* Ga₂AlN₃ [P3m1]: DFT (PBEsol) effective mass of electrons 0.22 m_0
* Li₂TaNbO₆ [R3]: DFT (PBE) (remark: doubtful) effective mass of electrons 2.67 m_0
* WMoO₆ [P4/nmm]: LAK (remark: doubtful: the gap is so narrow that the bands may be inverted) effective mass of electrons 0.25 m_0
* Li₃NbO₈ [I-42m]: SCAN effective mass of electrons 0.84 m_0